| Formula | Symmetry | Functional | Cell volume per atom [Å³ per atom] |
|---|---|---|---|
| Mg3Sc2O6 | R3m | MACE-MPA-0 (machine-learned potential) | 12 |